Calculated properties

[rev-vdW-DF2] WMo3Te8 (Pmm2), under biaxial strain of +1.6% in the (010) plane, other dimensions fixed: hole effective mass (harmonic mean over directions) = 1.354 m₀, mean in-plane stress (negative in compression) = 2.360 GPa
[DFT-PBEsol] CO2 (P3221), at 10 GPa: hole effective mass (harmonic mean over directions) = 1.701 m₀
[optB88-vdW] Ba2SnTiO6 (P4/mmm), [100], [001] shear strain component = +1.5%: hole effective mass (harmonic mean over directions) = 1.134 m₀
[DFT-PBE] Mg3Y2Bi4 (P-43m): hole effective mass (harmonic mean over directions) = 0.318 m₀
[DFT-PBEsol] marcasite FeS2 (Pnnm), +2% biaxial strain in the (001) plane, other dimensions held (remark: doubtful): hole effective mass (harmonic mean over directions) = 1.975 m₀
[DFT-PBEsol] AgSeVO5 (Pbcm), -0.75% (100) biaxial strain: hole effective mass (harmonic mean over directions) = 2.776 m₀, energy relative to the unstrained structure = 0.644 meV atom⁻¹, mean in-plane stress (negative in compression) = -0.891 GPa
[PBEsol+U] Al3NO3 (R-3m): hole effective mass (harmonic mean over directions) = 1.002 m₀
[DFT-PBE] CdZn5O6 (P-4m2), in the unit cell of MgZn5O6: hole effective mass (harmonic mean over directions) = 0.277 m₀